First-principles data

crystal, method, remark, n-type Schottky barrier height [eV], p-type Schottky barrier height [eV]
cubic ZrN(100)/zircon-type HfSiO4(110) interface, r2SCAN+rVV10 with HSE06 band edges, this method failed a lab check: a barrier's change between two metals on one substrate, 1.86, 5.43
rhombohedral PtTe(0001)/cubic Na2Se(111) interface, r2SCAN+rVV10 with HSE06 band edges, this method failed a lab check: a barrier's change between two metals on one substrate, 2.31, 0.642